Computed values

Compound  Symmetry  Case  Method  Result
C6 Cs2 Ir1 Li1 N6  Fm-3m  ε_biax = +1.2% in the (001) plane  PBEsol  strain-induced change in total energy 0.686 meV per atom; half-trace of the in-plane stress tensor (compression negative) 0.599 GPa
Zn4S3O  P3m1  -  PBE+D3(BJ)  mean atomic volume 18 Å³ per atom
NaTiNi2F10  Fdd2  -  r2SCAN  net magnetization 0.2 μ_B/atom
Bi2ScAlO6  P4/mmm  at 10 GPa  PET-OMat-S (machine-learned potential)  mean atomic volume 11 Å³ per atom